Computed values

crystal; case; theory; remark; axial ¹⁸¹Ta hyperfine coupling b (A∥ = a + 2b) [MHz]
baddeleyite-type HfO2; Ta incorporated on the Hf sublattice paired with S incorporated on the O sublattice, charge -1, spin 1, on the O site with 3 Hf at a mean 2.08 Å, about C1 symmetry, nucleus: Ta with 6 O at 2.14 to 2.24 Å and 1 S at 2.33 Å, part of the defect and with the most spin; DD-PBE0 on HSE06 geometries; "transition-metal guests' couplings missed their lab check; the orbital term is left out, and may be large; the isotropic part lacks core polarization"; 20.6